First-principles data

HSE12+SOC gives tetragonal Al2AsBi (I-42d, No. 122) a calculated electronic band gap of 1.3 eV.
DFT-HSE06 predicts that orthorhombic manganese rhodium germanide (Mn2Rh3Ge) (Cmmm, No. 65) has a calculated electronic band gap of 0.0 eV.